Computed values

| crystal | symmetry | system | functional | remark | result |
|---|---|---|---|---|---|
| reaction of TaBr2Cl3 with HCl to form TaBrCl4 and HBr in the gas phase | - | - | r²SCAN-D4//ωB97X-D3(BJ) | the same calculation in ωB97M-V missed its lab check on activation energies | ΔH‡ (298 K, singlet path, vs. separated reactants) 1.3 kJ mol⁻¹ |
| HfO2 | Pca21 | Sr on Hf's site next to Sr on Hf's site, charge -1, spin 1/2, about C1 symmetry, nucleus: O with 1 O at 2.06 Å and 4 Hf at 2.14 to 2.29 Å, 2.06 Å from the atom with the most spin | HSE06 | the electron may be partly the host's own | isotropic ¹⁷O hyperfine constant A_iso -84.5 MHz; electron–nuclear dipolar coupling constant T for ¹⁷O (A∥ = A_iso + 2T) -56.9 MHz; nuclear quadrupole coupling constant of ¹⁷O -5.60 MHz; nuclear quadrupole coupling asymmetry η 0.39; ∫(ρ↑ − ρ↓) dV over the atom's Voronoi cell 0.346 electrons; s-projected spin magnetization within the atom's PAW sphere 0.012 electrons |
| a-InGaO (In:Ga = 3:1) | - | Ga atom (bonded to 4 O and 1 H; to 4 O without the defect; 2.09 Å from the defect) at interstitial H (charge -1; as H on metal; nearest metals In at 1.8 Å, Ga at 2.1 Å, In at 2.7 Å, In at 2.9 Å and In at 3.3 Å) | LAK on r²SCAN geometries | such values missed their lab check; a learned potential made the glass; usually not the lowest form at this charge | C_Q(⁷¹Ga) 16.4 MHz |
| hydroxylated rutile SnO2(110) with 4.7 terminal and 4.7 bridging OH per nm² | - | N atom (in C2H8NOSn; bonded to H, 2 C and Sn; donating an H bond to O) of the adsorbed product of the step (O)2Sn(NMe2)2* + H2O → (O)2Sn(NMe2)(OH)* + HNMe2 (earlier: Sn(NMe2)4 binds at O-H and loses NMe2 as HNMe2, then the grafted group loses NMe2 as HNMe2 to another O-H), coverage = 0.78/nm2 | PBEsol ΔSCF on r²SCAN+rVV10 geometries | its lab check passed, but had no case like this; one NMe2 had taken a further hydrogen beforehand, which the equation doesn't show; the product may have lower forms | BE(N 1s) relative to E_vac of the surface prior to adsorption (single-line experimental calibration) 405.59 eV |
| monoclinic ZrO2 | P21/c | O vacancy adjacent to a Nb-for-Zr substitution (V(O)–Nb(Zr)), charge -2, spin 1/2, on the O site with 4 Zr at a mean 2.21 Å, about C1 symmetry, nucleus: O with 2 Zr at 1.99 to 2.08 Å and 1 Nb at 2.32 Å, 2.32 Å from the atom with the most spin | r²SCAN on HSE06 geometries | in a test radical the isotropic part was over 25% off the all-electron value | isotropic ¹⁷O hyperfine constant A_iso -11.7 MHz; electron–nuclear dipolar coupling constant T for ¹⁷O (A∥ = A_iso + 2T) -1.26 MHz |
| a-InZnO (In:Zn = 5:1) | - | non-defective cell, melt-quench realization 6 | LAK ΔSCF on r²SCAN geometries | such values missed their lab check; a learned potential made the glass | change in mean BE(O 1s) − mean BE(In 3d) vs. crystalline In2O3 -0.20 eV; change in mean BE(O 1s) − mean BE(Zn 2p) vs. crystalline ZnO -0.52 eV |
| MgSiO3 in the amorphous state | - | one Kr atom, at one cell's bottleneck, in a ring of 3 Mg, 2 Si and 5 O atoms, centred 1.49 Å from the nearest atom of the undisturbed glass, closest contact Kr to O 2.55 Å | r²SCAN on r²SCAN+rVV10 geometries | not checked against measurements; a learned potential made the glass; bonds of the glass change; one of the path's saddles is unconfirmed, so the barrier may be too low; a lower path may be missing | permeation energy barrier ΔE_perm (top of the easiest pathway through the glass, with the free gas as zero) 4.75 eV; E_TS − E_min for diffusion (TS: highest point of the easiest path through the glass, min: lowest-energy site) 3.77 eV |
| Ge(100) 2×1 with both atoms of every dimer bearing one F | - | etch step (*Ge)2GeF2 + Cl(g) → (*Ge)GeClF2 + *Ge• (Cl• breaking the Ge-Ge back bond; once the site has reacted with 1 F2), 1.28 nm² supercell | rev-vdW-DF2//r²SCAN+rVV10 | not checked against measurements; without the halogen atom's spin-orbit coupling | product energy relative to the isolated reactants, at the most favourable site found -2.04 eV |
| Zn_3/NiAl(110) (clean surface) | - | lowest-energy 3D or upright configuration | r²SCAN+rVV10 | - | r_min(Zn-Zn) within the cluster 2.44 Å; d_min to surface Ni 2.40 Å; cluster net charge from Bader analysis 0.10 e; Σm_Hirshfeld over the cluster atoms (spin only) 0.0 Bohr magnetons; adhesion energy relative to the free cluster frozen in its supported geometry (positive = bound) 4.31 eV |
| amorphous In-Ga-Zn oxide (In:Ga:Zn = 10:1:1) | - | O atom (neighbours In at 2.14 Å (which has 5 O), In at 2.15 Å (5 O), In at 2.17 Å (7 O), In at 2.18 Å (6 O)), defect-free, quenched sample 6, rearranged to a lower form, 1 eV broadening, energy scale calibrated to ZnO's measured peak | LAK with a full core hole on r²SCAN geometries | not checked against measurements; a learned potential made the glass | O K-edge absorption intensity at the top of peak 1 of 2 (as a cross section) 1.33 Mb; X-ray absorption cross-section σ at the 2nd of 2 O K-edge peaks 0.67 Mb |
| perovskite BaTiO3 with 1 Zn and 2 Nb both substituting for Ti per 8 formula units | - | minimum-energy configuration among those sampled, fully optimized, Cm symmetry, a ≤ b ≤ c in pseudocubic notation | PBEsol on r²SCAN+rVV10 geometries | not checked against measurements | mean Ba Born charge Z* parallel to a 2.79 e; avg. Ba Born effective charge (BEC, bb component) 2.82 e; mean cc component of the Born effective charge tensor of Ba 2.82 e; mean Zn Born charge Z* parallel to a 3.08 e; avg. Zn Born effective charge (BEC, bb component) 3.04 e; mean cc component of the Born effective charge tensor of Zn 3.04 e |
| gaseous Co(CO)(NO)(thf) | - | name: carbonyl(nitrosyl)(tetrahydrofuran)cobalt | G0W0@ωB97X-D3(BJ)//ωB97X-D3(BJ) | not checked against measurements; spin-contaminated | vertical ionization energy from occupied level 31 (counted from the HOMO, degenerate levels as one) 20.9 eV; vertical ionization energy from occupied level 32 (counted from the HOMO, degenerate levels as one) 21.3 eV; vertical ionization energy from occupied level 33 (counted from the HOMO, degenerate levels as one) 24.9 eV; vertical ionization energy from occupied level 34 (counted from the HOMO, degenerate levels as one) 26.1 eV; vertical ionization energy from occupied level 35 (counted from the HOMO, degenerate levels as one) 33.1 eV; vertical ionization energy from occupied level 36 (counted from the HOMO, degenerate levels as one) 33.2 eV |
| N2H4* → 2 NH2* on O-precovered Ru(10-15) (8.9 O/nm²) | - | supercell area of 1.35 nm² | rev-vdW-DF2 | this method missed its lab check on clean surfaces' barriers; the layer rearranges into a higher form than its reference, and a lower one may exist; the search may have missed a lower arrangement of the layer; any barrier to entering the layer is left out | transition-state energy referenced to the vapor-phase reactant -1.27 eV |
| tetragonal (P42/nmc) ZrO2 with La on 12.5% of the cation sites and compensating vacancies on 3.12% of the O sites | - | clamped to the polar phase's (111) plane at +2% biaxial strain, in its own lowest orientation, one quasi-random Zr28La4O62 cell | HSE06 on r²SCAN+rVV10 geometries | the same calculation in r2SCAN+rVV10 missed its lab check; the tetragonal cell is distorted, and is tetragonal only on average | energy relative to the monoclinic film -47.8 meV per formula unit |
| wurtzite-phase ZnO in which sulfur occupies 2.08% of the anion positions | - | stress: 0, cell: Zn48O47S, polarization switching: homogeneous, path: via layered hexagonal | r²SCAN+rVV10 | this method missed its lab check; real films switch at far lower fields | intrinsic E_c from the steepest slope of the path (forward) 18.6 MV/cm; E_c,int from the path's maximum slope, backward direction 18.7 MV/cm |
| the gas-phase reaction WOF4(AsH3) → WOF4 + AsH3 | - | - | ωB97M-V//PBE0-D3(BJ) | this method missed its lab check | reaction Gibbs energy, Δ_rG, at T = 298 K and p = 1 bar -7 kJ mol⁻¹; reaction Gibbs energy, Δ_rG, at T = 500 K and p = 1 bar -36 kJ mol⁻¹; reaction Gibbs energy, Δ_rG, at T = 700 K and p = 1 bar -64 kJ mol⁻¹ |
| hydroxylated α-Al2O3(0001), with 15.3 bridging OH per nm² | - | reaction O-H* + MnCp2 → O-Mn(C5H5)* + CpH (first ligand exchange), 1.37 nm² cell | rev-vdW-DF2//r²SCAN+rVV10 | not checked against measurements | reactant adsorption energy (negative if bound) -1.82 eV; overall reaction energy, from separated reactants to separated products 0.38 eV; reaction energy at the most stable site found, from separated reactants to separated products -0.64 eV; energy of the adsorbed products relative to the separated reactants, before desorption -0.21 eV; energy required to desorb the gaseous product 0.59 eV |
| tetragonal SrTiO3 | - | Mo-for-Ti substitution (Mo(Ti)), net spin moment: 0 μB for charge +2, 1 μB for charge +1 | DD-r²SCAN | depends on the cell's size; may include a distortion of the host itself | double donor level (2+/+) above E_v 2.67 eV; double donor level (2+/+) below E_c 1.08 eV |
| crystalline ZnTe (F-43m) containing 6.25 In_Zn impurities per hundred Zn sites (1.1×10²¹ cm⁻³) | - | periodically arranged neutral dopants, cell fixed to the undoped r2SCAN+rVV10 one | r²SCAN | not checked against measurements | mean lattice strain Δa/a on cell relaxation 0.823 %; solute lattice expansion coefficient (linear strain per solute number density) 7.40 Å3; calculated E_g(strained) − E_g(unstrained) for the dopant-induced lattice strain alone -0.127 eV |
| HfB2 | P6/mmm | Rh-for-B substitution (Rh(B)) | PBEsol on r²SCAN geometries | not checked against measurements; may not be converged with the cell's size | dissolution energy of Rh with elemental bulk Rh and B as reference states 4.56 eV |
| Fe_Ga with added H near the a-SiO2/a-InGaZnO4 interface | - | d_int = 2.6 Å (in a-InGaZnO4, from interface #1) | HSE06 | one site in one model; the glass itself may hold the carrier; includes a wider rearrangement of the stack; not checked against measurements | defect level (+3/+1) above E_V of a-InGaZnO4 0.53 eV |
| (101) face of α-cristobalite (SiO2) bearing 4.9 single silanols (≡Si–OH) per square nanometre | - | reaction O-H* + SiI4 → O-SiI3* + HI (first ligand exchange), cell area 1.63 nm² | HSE06-D3(BJ)//r²SCAN+rVV10 | not checked against measurements | E_ads before reaction (negative = bound) -0.89 eV; energy of the separated products relative to the separated reactants -0.61 eV; reaction energy from separated reactants to separated products at the most favorable site found -0.81 eV; reaction energy ΔE_r before product desorption, referenced to the separated reactants -1.12 eV; ΔE_des (gaseous product) 0.51 eV |
| O-covered Ir(111) at a coverage of 3.9 O atoms/nm², starting from the clean surface | - | removal of one surface atom as Ir(g), 0.76 nm² supercell | rev-vdW-DF2//r²SCAN+rVV10 | not checked against measurements; an upper bound | E_rem, lowest value among the sites found, any ligands sourced from the surface 8.84 eV |
| protonolysis reaction TaBr5 + (CH3)2NNH2 → Ta(CH3N(CH3)NH)Br4 + HBr in the gas phase | - | - | ωB97X-D3(BJ) | - | molar reaction entropy Δ_rS at T = 298 K and p = 1 bar -23.5 J/(mol K); ZPE correction to ΔH_rxn -12.2 kJ mol⁻¹ |